According to r2SCAN+rVV10, Ba2Ga2Se (R-3m) has an ωp,mid/ωp,min of 8.5.